Calculated properties

* bixbyite indium sesquioxide (space group Ia-3), vanadium incorporated on the In sublattice, C2 site of the In sublattice, net charge +2: r2SCAN + T-matrix (remark: not checked against measurements; the defect's scattering is probably a little low; a charged defect's resonance can depend on the cell's size) lowest resonant phonon-scattering frequency (sharp or broad, from the scattering phase shifts) 4.0 THz
* zinc-blende GeSi (space group F-43m), Fe_Si, modeled as ordered, net defect charge -2 e, N↑ − N↓ = 4: r2SCAN + T-matrix (remark: not checked against measurements; leaves out scattering by the defect's spin or reorientation; the real, disordered material conducts heat much less well) lowest resonant phonon-scattering frequency (sharp or broad, from the scattering phase shifts) 2.2 THz
* zinc-blende gallium(III) arsenide (space group F-43m), Cr_Ga, charge q = 0, 2S = 3: r2SCAN + T-matrix (remark: not checked against measurements; leaves out scattering by the defect's spin or reorientation; rough, as its electronic state depends on the k-points) lowest resonant phonon-scattering frequency (sharp or broad, from the scattering phase shifts) 0.99 THz
* cubic diamond (carbon), Mo_C, charge q = 0, 2S = 2: HSE06 (partly with r2SCAN force constants) + T-matrix (remark: not checked against measurements; leaves out scattering by the defect's spin or reorientation; from a small supercell, whose images affect the defect strongly) lowest resonant phonon-scattering frequency (sharp or broad, from the scattering phase shifts) 5.2 THz
* zinc-blende InP (space group F-43m), Be on In's site, charge -1: r2SCAN + T-matrix (remark: not checked against measurements; the defect's scattering is probably a little low; a charged defect's resonance can depend on the cell's size) lowest resonant phonon-scattering frequency (sharp or broad, from the scattering phase shifts) 3.2 THz
* periclase (magnesia), Pt_Mg, charge q = 0, 2S = 2: HSE06 (partly with r2SCAN force constants) + T-matrix (remark: not checked against measurements; leaves out scattering by the defect's spin or reorientation) lowest resonant phonon-scattering frequency (sharp or broad, from the scattering phase shifts) 3.4 THz
* 3C-silicon carbide, Ga_Si, charge state -1: PBEsol (partly with r2SCAN force constants) + T-matrix (remark: not checked against measurements; the defect's scattering is probably a little low; a charged defect's resonance can depend on the cell's size) lowest resonant phonon-scattering frequency (sharp or broad, from the scattering phase shifts) 5.8 THz
* zinc-blende boron nitride, Cu_i, charge state -1: r2SCAN + T-matrix (remark: not checked against measurements; the defect's scattering is probably a little low; a charged defect's resonance can depend on the cell's size) lowest resonant phonon-scattering frequency (sharp or broad, from the scattering phase shifts) 5.5 THz
* monoclinic HfO2 (space group P21/c), C on O's site, threefold O site, charge +4, C relaxed off the site, like an interstitial beside a vacancy: PBEsol (partly with r2SCAN force constants) + T-matrix (remark: not checked against measurements; the defect's scattering is probably a little low; a charged defect's resonance can depend on the cell's size; the host's anharmonic force constants fit less well than usual) lowest resonant phonon-scattering frequency (sharp or broad, from the scattering phase shifts) 2.9 THz
* beta-gallia, Cd_Ga, charge state -1, on the octahedral gallium site: HSE06 (partly with r2SCAN force constants) + T-matrix (remark: not checked against measurements; the defect's scattering is probably a little low; a charged defect's resonance can depend on the cell's size) lowest resonant phonon-scattering frequency (sharp or broad, from the scattering phase shifts) 2.6 THz
* monoclinic ZrO2 (space group P21/c), Zn on Zr's site, charge -2: r2SCAN + T-matrix (remark: not checked against measurements; the defect's scattering is probably a little low; a charged defect's resonance can depend on the cell's size; the host's anharmonic force constants fit less well than usual) lowest resonant phonon-scattering frequency (sharp or broad, from the scattering phase shifts) 2.7 THz
* c-silicon, Fe_Si, charge state -1, 1 unpaired electron: HSE06 (partly with r2SCAN force constants) + T-matrix (remark: not checked against measurements; leaves out scattering by the defect's spin or reorientation; rough, as its electronic state depends on the k-points) lowest resonant phonon-scattering frequency (sharp or broad, from the scattering phase shifts) 1.8 THz
* wurtzite ZnO (space group P63mc), Mo on Zn's site, charge +4: PBEsol (partly with r2SCAN force constants) + T-matrix (remark: not checked against measurements; the defect's scattering is probably a little low; a charged defect's resonance can depend on the cell's size; the change in the bonds probably reaches beyond the atoms calculated; rough, as a distortion around the defect is nearly unstable) lowest resonant phonon-scattering frequency (sharp or broad, from the scattering phase shifts) 1.6 THz
* wurtzite indium(III) nitride (space group P63mc), As_N, neutral charge state: HSE06 (partly with r2SCAN force constants) + T-matrix (remark: not checked against measurements) lowest resonant phonon-scattering frequency (sharp or broad, from the scattering phase shifts) 2.1 THz
* alpha-aluminium oxide (space group R-3c), In_Al, defect charge -2, In relaxes away from the ideal site: r2SCAN + T-matrix (remark: not checked against measurements; the defect's scattering is probably a little low; a charged defect's resonance can depend on the cell's size) lowest resonant phonon-scattering frequency (sharp or broad, from the scattering phase shifts) 3.3 THz
* c-boron arsenide, W_B, net charge -1, off-centre W in the optimised geometry, akin to an interstitial with an adjacent vacancy: r2SCAN + T-matrix (remark: not checked against measurements; rough, as its electronic state depends on the k-points) lowest resonant phonon-scattering frequency (sharp or broad, from the scattering phase shifts) 2.2 THz
* 2H-aluminum nitride, Co_i, charge state -1: PBEsol (partly with r2SCAN force constants) + T-matrix (remark: not checked against measurements; the defect's scattering is probably a little low; a charged defect's resonance can depend on the cell's size; from a small supercell, whose images affect the defect strongly) lowest resonant phonon-scattering frequency (sharp or broad, from the scattering phase shifts) 4.6 THz
* c-boron phosphide, Hf_B, defect charge +1, Hf relaxes away from the ideal site: PBEsol (partly with r2SCAN force constants) + T-matrix (remark: not checked against measurements; from a small supercell, whose images affect the defect strongly) lowest resonant phonon-scattering frequency (sharp or broad, from the scattering phase shifts) 2.8 THz
* wurtzite GaN (space group P63mc), Mo on Ga's site, charge +1, 2 unpaired electrons: HSE06 (partly with r2SCAN force constants) + T-matrix (remark: not checked against measurements; the defect's scattering is probably a little low; a charged defect's resonance can depend on the cell's size; leaves out scattering by the defect's spin or reorientation; from a small supercell, whose images affect the defect strongly) lowest resonant phonon-scattering frequency (sharp or broad, from the scattering phase shifts) 3.3 THz
* ZnInGaO4 (indium gallium zinc oxide) (space group R3m), Al_i, ordered cell, defect charge +3: PBEsol (partly with r2SCAN force constants) + T-matrix (remark: not checked against measurements; the defect's scattering is probably a little low; a charged defect's resonance can depend on the cell's size; the real, disordered material conducts heat much less well) lowest resonant phonon-scattering frequency (sharp or broad, from the scattering phase shifts) 1.4 THz
* diamond-cubic germanium, Ca_Ge, net charge -2, off-centre Ca in the optimised geometry, akin to an interstitial with an adjacent vacancy: HSE06 (partly with r2SCAN force constants) + T-matrix (remark: not checked against measurements; from a small supercell, whose images affect the defect strongly) lowest resonant phonon-scattering frequency (sharp or broad, from the scattering phase shifts) 1.5 THz
* cubic aluminium phosphide, F_P, neutral, F relaxed off-center, resembling a vacancy-interstitial pair: r2SCAN + T-matrix (remark: not checked against measurements) lowest resonant phonon-scattering frequency (sharp or broad, from the scattering phase shifts) 6.5 THz
* beta-silicon nitride, Ta_Si, charge state +1: HSE06 (partly with r2SCAN force constants) + T-matrix (remark: not checked against measurements; the defect's scattering is probably a little low; a charged defect's resonance can depend on the cell's size; this method makes the pure crystal's conductivity far too high) lowest resonant phonon-scattering frequency (sharp or broad, from the scattering phase shifts) 3.2 THz
* zinc-blende aluminum arsenide (space group F-43m), Cu_i, charge state +1: r2SCAN + T-matrix (remark: not checked against measurements; the defect's scattering is probably a little low; a charged defect's resonance can depend on the cell's size) lowest resonant phonon-scattering frequency (sharp or broad, from the scattering phase shifts) 1.7 THz
* ZnTe (space group F-43m), Ge on Zn's site, neutral: PBEsol (partly with r2SCAN force constants) + T-matrix (remark: not checked against measurements; from a small supercell, whose images affect the defect strongly) lowest resonant phonon-scattering frequency (sharp or broad, from the scattering phase shifts) 0.92 THz
* cassiterite (stannic oxide), In_Sn, charge state -1: PBEsol (partly with r2SCAN force constants) + T-matrix (remark: not checked against measurements; the defect's scattering is probably a little low; a charged defect's resonance can depend on the cell's size) lowest resonant phonon-scattering frequency (sharp or broad, from the scattering phase shifts) 6.3 THz
* zinc-blende aluminum antimonide, La_Al, neutral, La relaxed off-center, resembling a vacancy-interstitial pair: r2SCAN + T-matrix (remark: not checked against measurements; rough, as an atom is too loosely held to be harmonic) lowest resonant phonon-scattering frequency (sharp or broad, from the scattering phase shifts) 0.87 THz
* bromellite (beryllia), Cr_Be, q = -1, 5 unpaired spins: PBEsol (partly with r2SCAN force constants) + T-matrix (remark: not checked against measurements; the defect's scattering is probably a little low; a charged defect's resonance can depend on the cell's size; leaves out scattering by the defect's spin or reorientation) lowest resonant phonon-scattering frequency (sharp or broad, from the scattering phase shifts) 3.9 THz